Crystal & System & Functional & Remark & E$_{sol}$ (from H$_{2}$O and hexagonal La$_{2}$O$_{3}$, releasing m-HfO$_{2}$) [eV per La] \\
\hline
freestanding HfO$_{2}$ membrane with (001) faces and 6 cation layers, derived from the polar oIII polymorph (Pca2_1) & polar axis c, 1×2 cell, with 2 × (OH⁻ added on the positive face and H⁺ added on the negative face), doped with 1 La for Hf and 1 interstitial H per 52 Å² cell, dopants in the outermost cation layer at the polarization's positive face & LDA on r2SCAN+rVV10 geometries & not checked against measurements; includes a lasting rearrangement of the host & -1.976 \\